Computed values

Ca$_4$Ni$_{19}$In$_5$ [No. 6]
functional: PBE
net magnetization: 0.10 μB/atom